Computed values

monoclinic Tl₂MnSb₂S₆ (C2/m) | r2SCAN+rVV10 | D(EF): 0.40 per eV per atom
orthorhombic La₃Pd₄As₄ (Immm) | r²SCAN | CIELAB lightness: 72 | CIELAB a* (+ red, − green): 2 | color parameter b*: 5 | CIELAB chroma C*: 6
tetragonal SrMgZnIn₂ (I4mm) | r²SCAN | D(EF): 0.41 per eV per atom
BaSr2Ag3 (P4/mmm) | r²SCAN | abs(CQ) for Sr: 12.9 MHz | highest nuclear quadrupole resonance frequency of strontium: 2.15 MHz
tetragonal Sr₂Ag₃Sn₄Ge (P4̄m2) | r²SCAN | average net Bader charge per Sr atom: 1.43 e | average net Bader charge per Ag atom: -0.57 e | average net Bader charge per Sn atom: -0.18 e | average net Bader charge per Ge atom: -0.42 e
PbSnIBr3 (Cmcm) | r2SCAN with spin–orbit coupling | spin splitting of the valence band: 0.00 meV | spin-splitting coefficient αVB: 0.00 eV Å | conduction-band spin splitting: 0.00 meV | spin-splitting parameter α of the conduction band: 0.00 eV Å
tetragonal La₂RuPt (P4/mmm) | r²SCAN | average Bader volume of La: 20.6 Å3 | average Bader volume of Ru: 25.3 Å3 | average Bader volume of Pt: 27.0 Å3
orthorhombic BaAu₂Ga₅ (Immm) | r²SCAN | D(EF): 0.30 per eV per atom